Calculated properties

crystal & symmetry & theory & calculated band gap Eg [eV] \\
\hline
InGaBP3 & Imm2 & LDA & 0.19 \\